Computed values

crystal  symmetry  method  result
monoclinic Li₃CrV₂Se₆  C2/m, no. 12  DFT-r2SCAN  plasma energy 0.77 eV; root-mean-square Fermi velocity 1.33 ×10⁵ m/s; product of electrical resistivity ρ and carrier mean free path λ 128 ×10⁻¹⁶ Ω m²; minimum unscreened plasma frequency 0.43 eV; maximum plasma frequency 1.13 eV; ρλ product along the best axis 74.8 ×10⁻¹⁶ Ω m²
Ag2Mn3(P2O7)2  P-1  r²SCAN+U  elastic constant C24 2.2 GPa; elastic constant C25 3.4 GPa; elastic constant C26 7.4 GPa; elastic constant C34 -2.2 GPa; elastic constant C35 2.7 GPa; elastic constant C36 -6.5 GPa